r²SCAN gives Y₄GeTeS₂ (space group No. 10) a reflectance (450 nm) of 29 %, a reflectance (550 nm) of 31 %, a reflectance (633 nm) of 33 % and a reflectance (650 nm) of 33 %. r²SCAN+rVV10 predicts that GaSb (space group No. 166) has a distance to the next valence band of 0.00 eV. r²SCAN+rVV10 gives C₁₆H₁₄CdN₆S₄ (space group No. 2) an elastic constant (C11) of 28.0 GPa, an elastic constant (C12) of 13.8 GPa, an elastic constant (C13) of 13.7 GPa, an elastic constant (C22) of 27.7 GPa, an elastic constant (C23) of 14.0 GPa and an elastic constant (C33) of 18.7 GPa. r²SCAN shifted to the HSE06 gap predicts that Ca₇CoN₆ (space group No. 60) has a refractive index at long wavelengths of 2.46, an electronic permittivity of 6.06, a refractive index at 589 nm of 2.84, a birefringence at long wavelengths of 0.052, a birefringence at 589 nm of 0.159 and an onset of direct absorption at 1 per μm of 2.15 eV.